Calculated properties

With rev-vdW-DF2, we obtain for a neutral W vacancy in WMoSe2Te2 (P3m1) (24-atom cell, from the pure elements) a formation enthalpy of 3.0 eV. With PBE+D3(BJ), we obtain for a neutral Te interstitial in PtNiTe2 (R3m) (28-atom cell, from the pure elements) a formation enthalpy of 0.9 eV. With LAK, we obtain for a neutral Ba-site vacancy (site 1 of 2) in 1:2 ordered perovskite Ba<sub>3</sub>MgNb<sub>2</sub>O<sub>9</sub> (vs. pure elements, 30 atoms/cell) (remark: doubtful: it includes the strain energy of another functional's geometry) a formation enthalpy of 9.7 eV. Calculations on a neutral Si-site vacancy in Ge<sub>5</sub>Si (P-3m1, No. 164) (in the germanium-rich limit, using a cell of 36 atoms) with DFT (PBEsol) yield a formation enthalpy of 2.5 eV.